{"formula": "otherwise H-saturated Si(110) surface", "case": "band of the wag of SiH2 bonded to two Si (one mode per cell) at the reacting site before the step Si2H5* → SiH* + SiH4(g) (at two bonded surface atoms (Si-Si2H5 and Si-H)), computational cell 1.3 nm² in area", "xc": "rev-vdW-DF2", "remark": "not checked against measurements", "surface-normal component of the infrared intensity per cell [km/mol]": 72}